{"formula": "MgAg2Sn", "sg": "P4/mmm", "xc": "HISS", "remark": "without LO-TO splitting", "highest-frequency Γ mode without LO–TO splitting [cm-1]": 222}
{"formula": "Hf5ZrO3", "sg": "R3", "xc": "MACE-MPA-0 (machine-learned potential)", "remark": "without LO-TO splitting", "highest-frequency Γ mode without LO–TO splitting [cm-1]": 322}
{"formula": "W2Ir3Ru3", "sg": "P-3m1", "xc": "MACE-MPA-0 (machine-learned potential)", "remark": "without LO-TO splitting", "highest-frequency Γ mode without LO–TO splitting [cm-1]": 219}
{"formula": "Ru3PtAl4", "sg": "R-3m", "xc": "PET-OMat-S (machine-learned potential)", "remark": "without LO-TO splitting", "highest-frequency Γ mode without LO–TO splitting [cm-1]": 328}
{"formula": "PbZnSSe", "sg": "Cm", "xc": "MACE-MPA-0 (machine-learned potential)", "remark": "without LO-TO splitting", "highest-frequency Γ mode without LO–TO splitting [cm-1]": 282}
{"formula": "PbCd2Se2Te", "sg": "Immm", "xc": "PET-OMAD-S (machine-learned potential)", "remark": "without LO-TO splitting", "highest-frequency Γ mode without LO–TO splitting [cm-1]": 150}
{"formula": "TaCo2", "sg": "Fd-3m", "xc": "GGA-PBEsol", "remark": "without LO-TO splitting", "highest-frequency Γ mode without LO–TO splitting [cm-1]": 376}
{"formula": "Ni5Cu3", "sg": "R-3m", "xc": "EAM (force field)", "remark": "without LO-TO splitting", "highest-frequency Γ mode without LO–TO splitting [cm-1]": 312}
{"formula": "Mn2FeSi", "sg": "F-43m", "xc": "GGA-PBEsol", "remark": "doubtful; without LO-TO splitting", "highest-frequency Γ mode without LO–TO splitting [cm-1]": 365}
{"formula": "NbV5", "sg": "Cmmm", "xc": "GGA-PBEsol", "remark": "without LO-TO splitting", "highest-frequency Γ mode without LO–TO splitting [cm-1]": 274}
{"formula": "VRuCoCd", "sg": "P4mm", "xc": "PET-OMat-S (machine-learned potential)", "remark": "without LO-TO splitting", "highest-frequency Γ mode without LO–TO splitting [cm-1]": 260}
{"formula": "ReIr8", "sg": "I4/mmm", "xc": "PET-OMat-S (machine-learned potential)", "remark": "without LO-TO splitting", "highest-frequency Γ mode without LO–TO splitting [cm-1]": 196}
{"formula": "CsRbHg2SbP", "sg": "P-3m1", "xc": "PET-OMat-S (machine-learned potential)", "remark": "without LO-TO splitting", "highest-frequency Γ mode without LO–TO splitting [cm-1]": 149}
{"formula": "Sr3PtAl2InPb2", "sg": "Amm2", "xc": "PET-OMAD-S (machine-learned potential)", "remark": "without LO-TO splitting", "highest-frequency Γ mode without LO–TO splitting [cm-1]": 284}
{"formula": "Ir5Ag", "sg": "P4/mmm", "xc": "GAM", "remark": "without LO-TO splitting", "highest-frequency Γ mode without LO–TO splitting [cm-1]": 202}
{"formula": "C4H4I2ZnN2", "sg": "C2/c", "xc": "rVV10", "remark": "without LO-TO splitting", "highest-frequency Γ mode without LO–TO splitting [cm-1]": 3133}